Formula	Symmetry	Case	Theory	Result
(0001) rhombohedral Ta3 W1 surface	R-3m, no. 166	t_film = 3.8 Å	HSE	calculated energy band gap 0.00 eV
tetragonal Ir2 Ta1 Zr1	P4/mmm, no. 123	Ru replacing Ir, 1 of 16 replaced	rMS-RPBEl	electronic DOS in a window of about ±0.4 eV centered on the Fermi energy 0.702 states/eV per atom
hexagonal ordered Hf0.5Zr0.5Sb0.5As0.5	P63mc, no. 186	Nb replacing Zr, 1 of 8 replaced	r²SCAN	electronic DOS in a window of about ±0.4 eV centered on the Fermi energy 0.296 states/eV per atom
(110) tetragonal Au1 Nb1 surface	P4/mmm, no. 123	t_film = 8.0 Å	mBEEF	work function 4.42 eV